Calculated properties

We ran DD-PBE0 on HSE06 geometries on the Bi–vacancy pair in diamond cubic silicon (space group Fd3̄m) (charge +1, spin 1, about Cs symmetry, nucleus: Si with 3 Si at 2.34 to 2.37 Å and 1 Bi at 2.77 Å, 4.52 Å from the atom with the most spin) (remark: the ground state is unsure; rough, as it's sensitive to the k-mesh; the isotropic part lacks core polarization) and found that its A_iso(²⁹Si) is -4.77 MHz and its b(²⁹Si) (A∥ = a + 2b) is -2.01 MHz. We ran PBEsol on HSE06 geometries on a complex of C-site O and Si-site Mg in 4H-silicon carbide (space group P6₃mc) (4H polytype, charge +1, spin 1/2, on the hexagonal site of C and the quasi-cubic site of Si, about C1 symmetry, nucleus: Si with 4 C at 1.85 to 1.89 Å, 1.85 Å from the atom with the most spin, the lower in isotropic coupling's size of 2 such) (remark: the isotropic part lacks core polarization) and found that its A_iso(²⁹Si) is 16.0 MHz and its b(²⁹Si) (A∥ = a + 2b) is 0.34 MHz.